Simulation summary

GLLB-SC predicts that Pb<sub>2</sub>SnZnTe<sub>4</sub> [Pm] has a calculated band gap of 1.53 eV.
HSE06 gives Ru<sub>2</sub>AgNiAl<sub>4</sub> [P4mm] a calculated band gap of 0.00 eV.
HSE06 gives Mg<sub>4</sub>RhAu [Cmmm] a calculated band gap of 0.00 eV.
M06-2X predicts that chalcostibite copper antimony disulfide (under uniaxial strain of -3.6% in the [010] direction, other dimensions fixed) has a calculated band gap of 4.29 eV. As measured, CuSbS2 (Pnma) has an optical gap of 1.5 eV (surface oxidised to antimony oxide, optical measurements).